Computed values

compound, case, functional, remark, result
the gas-phase reaction Sn(OtBu)4 + NH3 → Sn(NH2)(OtBu)3 + tBuOH, -, ωB97M-V//PBE0-D3(BJ), not checked against measurements; the saddle lies below the separated products; the barrier from the reactants' complex may be much higher, "one-step barrier height in enthalpy at 298 K with respect to the free reactants 32.6 kJ/mol; activation Gibbs energy ΔG‡ at 298 K and 1 bar for a single step, with separated reactants as the zero of energy 80 kJ/mol; activation Gibbs energy ΔG‡ at 500 K and 1 bar for a single step, with separated reactants as the zero of energy 112 kJ/mol; activation Gibbs energy ΔG‡ at 700 K and 1 bar for a single step, with separated reactants as the zero of energy 143 kJ/mol"
gas-phase reaction Sn(NHtBu)4 → Sn(NH2)(NHtBu)3 + Me2C=CH2, -, ωB97M-V//PBE0-D3(BJ), not checked against measurements, single-step enthalpy barrier at 298 K 266.0 kJ/mol; single-step barrier height in Gibbs free energy at 298 K and 1 bar 268 kJ/mol; single-step barrier height in Gibbs free energy at 500 K and 1 bar 270 kJ/mol; single-step barrier height in Gibbs free energy at 700 K and 1 bar 272 kJ/mol
TiF₄ + CH₃OH → Ti(CH₃O)F₃ + HF (gas-phase protonolysis), -, CCSD(T)//ωB97X-D3(BJ), "the same calculation in ωB97M-V missed its lab check on activation energies; the saddle lies below the separated products; its basis overbinds saddles with such heavy atoms, so the barrier is probably too low", enthalpy of the singlet transition state relative to the separated reactants at 298 K 9.5 kJ/mol
gas-phase reaction InMe2Cl + NH3 → InMeCl(NH2) + CH4, -, ωB97M-V//PBE0-D3(BJ), not checked against measurements; the barrier from the reactants' complex may be much higher, "one-step barrier height in enthalpy at 298 K with respect to the free reactants 86.2 kJ/mol; activation Gibbs energy ΔG‡ at 298 K and 1 bar for a single step, with separated reactants as the zero of energy 129 kJ/mol; activation Gibbs energy ΔG‡ at 500 K and 1 bar for a single step, with separated reactants as the zero of energy 159 kJ/mol; activation Gibbs energy ΔG‡ at 700 K and 1 bar for a single step, with separated reactants as the zero of energy 188 kJ/mol"
the gas-phase protolysis MoO2Br2 + HCl → MoO2BrCl + HBr, -, PBE0-D3(BJ)//ωB97X-D3(BJ), the same calculation in ωB97M-V missed its lab check on activation energies, enthalpy of the singlet transition state relative to the separated reactants at 298 K 45.0 kJ/mol
gas-phase reaction between SiH₃CH₃ and OH yielding SiH₃CH₂ and H₂O by abstraction, -, PW6B95-D3(BJ)//ωB97X-D3(BJ), the same calculation in ωB97M-V missed its lab check on activation energies, 298 K activation enthalpy for the doublet channel measured from the separated-reactant asymptote -4.8 kJ/mol
gas-phase reaction Sb(OEt)3 → SbH(OEt)2 + MeCHO, -, CCSD(T)//PBE0-D3(BJ), not checked against measurements, single-step enthalpy barrier at 298 K 182.7 kJ/mol
gas-phase reaction Be(OiPr)2 → Be(OH)(OiPr) + propene, -, r2SCAN-D4//PBE0-D3(BJ), not checked against measurements, single-step enthalpy barrier at 298 K 244.1 kJ/mol
gas-phase reaction Hf(CH3)2Cp2 + cyclo[OSiH2OSiH2OSiH2] → Hf(OSiH2OSiH2OSiH2CH3)(CH3)Cp2, second reactant: a molecular model of a siloxane ring of three Si; surface modeled: silica, ωB97M-V//ωB97X-D3(BJ), not checked against measurements, enthalpy of the singlet transition state relative to the separated reactants at 298 K 68.2 kJ/mol
gas-phase reaction SiMe4 + H2O → SiMe3(OH) + CH4, -, CCSD(T)//PBE0-D3(BJ), not checked against measurements; the barrier from the reactants' complex may be much higher, one-step barrier height in enthalpy at 298 K with respect to the free reactants 205.3 kJ/mol
gas-phase reaction Hdmap → CH3CHCHN(CH3)CH3 + H2O, Hdmap: 1-dimethylamino-2-propanol, r2SCAN-D4//PBE0-D3(BJ), the same calculation in ωB97M-V missed its lab check on main-group barriers, single-step activation enthalpy at 298 K 257.1 kJ/mol
gas-phase reaction Zn(C2H5)(acac) → Zn(C2H5)(CH3) + CH3C(O)CHCO, acac: acetylacetonate, optB88-vdW//PBE0-D3(BJ), "the same calculation in ωB97M-V missed its lab check on main-group barriers; a bond opens before this saddle, over an unknown barrier", single-step activation enthalpy at 298 K 211.0 kJ/mol
gas-phase reaction TiCp(NMe2)3 + NH3 → Ti(NH2)(NMe2)3 + CpH, -, PBE0-D3(BJ), not checked against measurements; the barrier from the reactants' complex may be much higher, "one-step barrier height in enthalpy at 298 K with respect to the free reactants 100.0 kJ/mol; entropy of the transition state relative to the separated reactants at 298 K and 1 bar, single step -134 J/(mol K)"
gas-phase reaction Ru(hfac)3 + H2O → Ru(OH)(hfac)2 + Hhfac, hfac: hexafluoroacetylacetonato, r2SCAN-D4//PBE0-D3(BJ), not checked against measurements; the saddle lies below the separated products; a lower saddle may have been missed; the barrier from the reactants' complex may be much higher, one-step barrier height in enthalpy at 298 K with respect to the free reactants 108.4 kJ/mol
gas-phase reaction BH2N(C(CH3)(NCH(CH3)2))(CH(CH3)2) → CH3CH(CH3)NC(CH3)NC(CH3)CH3 + BH3, -, optB88-vdW//PBE0-D3(BJ), the same calculation in ωB97M-V missed its lab check on main-group barriers; the saddle lies below the separated products, single-step activation enthalpy at 298 K 100.3 kJ/mol
gas-phase reaction Ge(NEtMe)4 → Ge(NHMe)(NEtMe)3 + C2H4, -, ωB97M-V//PBE0-D3(BJ), not checked against measurements, single-step enthalpy barrier at 298 K 274.5 kJ/mol; single-step barrier height in Gibbs free energy at 298 K and 1 bar 271 kJ/mol; single-step barrier height in Gibbs free energy at 500 K and 1 bar 269 kJ/mol; single-step barrier height in Gibbs free energy at 700 K and 1 bar 267 kJ/mol
gas-phase reaction Nb(NtBu)(NEt2)3 + SiH4 → Nb(NtBu)H(NEt2)2 + SiH3(NEt2), -, PBE0-D3(BJ)//ωB97M-V, not checked against measurements; the saddle lies below the separated products; a lower saddle may have been missed, one-step barrier height in enthalpy at 298 K with respect to the free reactants 41.6 kJ/mol
gas-phase reaction AsH3 + NH3 → AsH2(NH2) + H2, -, PBE0-D3(BJ), not checked against measurements; the barrier from the reactants' complex may be much higher, "one-step barrier height in enthalpy at 298 K with respect to the free reactants 226.3 kJ/mol; entropy of the transition state relative to the separated reactants at 298 K and 1 bar, single step -134 J/(mol K)"
gas-phase reaction GeH3Br → GeH2 + HBr, -, PBE0-D3(BJ)//ωB97M-V, not checked against measurements; the saddle lies below the separated products, single-step enthalpy barrier at 298 K 201.6 kJ/mol
gas-phase reaction MoO2(acac)2 + H2 → MoO2H(acac) + Hacac, acac: acetylacetonato, PBE0-D3(BJ), not checked against measurements, "one-step barrier height in enthalpy at 298 K with respect to the free reactants 136.2 kJ/mol; entropy of the transition state relative to the separated reactants at 298 K and 1 bar, single step -103 J/(mol K)"
gas-phase reaction Al(iPr)3 + H2O → Al(iPr)2(OH) + C3H8, -, ωB97M-V//PBE0-D3(BJ), not checked against measurements; the reactants first form a complex; the barrier from the reactants' complex may be much higher, "one-step barrier height in enthalpy at 298 K with respect to the free reactants -21.6 kJ/mol; activation Gibbs energy ΔG‡ at 298 K and 1 bar for a single step, with separated reactants as the zero of energy 29 kJ/mol; activation Gibbs energy ΔG‡ at 500 K and 1 bar for a single step, with separated reactants as the zero of energy 63 kJ/mol; activation Gibbs energy ΔG‡ at 700 K and 1 bar for a single step, with separated reactants as the zero of energy 97 kJ/mol"
the gas-phase reaction B(OEt)3 → BH(OEt)2 + MeCHO, -, CCSD(T)//PBE0-D3(BJ), not checked against measurements, single-step enthalpy barrier at 298 K 292.5 kJ/mol
gas-phase reaction Cu(Me-amd)2 + H2O → Cu(OH)(Me-amd) + HMe-amd, "Me-amd: N,N'-dimethylacetamidinato", PBE0-D3(BJ), not checked against measurements; the saddle lies below the separated products; the reactants first form a complex; the barrier from the reactants' complex may be much higher, "one-step barrier height in enthalpy at 298 K with respect to the free reactants -5.8 kJ/mol; entropy of the transition state relative to the separated reactants at 298 K and 1 bar, single step -162 J/(mol K)"
gas-phase reaction AsH2Me → AsH + CH4, -, ωB97M(2)//PBE0-D3(BJ), not checked against measurements; the products need a change of spin, single-step enthalpy barrier at 298 K 206.7 kJ/mol
gas-phase ligand-exchange reaction MoO₂Br₂ + Si₂H₆ → MoH(O)₂Br + SiH₃SiH₂Br, -, ωB97M-V//ωB97X-D3(BJ), not checked against measurements, enthalpy of the singlet transition state relative to the separated reactants at 298 K 108.7 kJ/mol
the gas-phase reaction Ag(NEt2) → Ag(NHEt) + C2H4, -, ωB97M(2)//PBE0-D3(BJ), not checked against measurements; the program warned about an electronic state, single-step enthalpy barrier at 298 K 220.6 kJ/mol
the gas-phase reaction PH2(hmds) → PH + SiMe3(NHSiMe3), hmds: bis(trimethylsilyl)amido, PBE0-D3(BJ), not checked against measurements; the products need a change of spin, single-step enthalpy barrier at 298 K 218.9 kJ/mol; one-step entropy change on activation at 298 K and 1 bar 5 J/(mol K)
gas-phase reaction Al(N(CH3)2)I2 → AlHI2 + CH3NCH2, -, r2SCAN+rVV10//PBE0-D3(BJ), the same calculation in ωB97M-V missed its lab check on main-group barriers; the saddle lies below the separated products, single-step activation enthalpy at 298 K 147.8 kJ/mol
gas-phase addition of CH₃OH to CrO₂Cl₂ to form CrO(CH₃O)(OH)Cl₂, -, PW6B95-D3(BJ)//ωB97X-D3(BJ), not checked against measurements, enthalpy of the singlet transition state relative to the separated reactants at 298 K 123.1 kJ/mol
gas-phase reaction GeH4 + H2S → GeH3(SH) + H2, -, ωB97M(2)//PBE0-D3(BJ), not checked against measurements; the barrier from the reactants' complex may be much higher, one-step barrier height in enthalpy at 298 K with respect to the free reactants 235.6 kJ/mol
the gas-phase protolysis Pt(acac)2 + HCl → Pt(acac)Cl + Hacac, "Hacac: acetylacetone (enol), acac: acetylacetonate", PBE0-D3(BJ)//ωB97X-D3(BJ), the same calculation in ωB97M-V missed its lab check on activation energies; the saddle lies below the separated products, enthalpy of the singlet transition state relative to the separated reactants at 298 K 101.1 kJ/mol
HfF₄ + HCOOH → Hf(HCOO)F₃ + HF (gas-phase protonolysis), -, PBE0-D3(BJ)//ωB97X-D3(BJ), the same calculation in ωB97M-V missed its lab check on activation energies; the saddle lies below the separated products, enthalpy of the singlet transition state relative to the separated reactants at 298 K -13.7 kJ/mol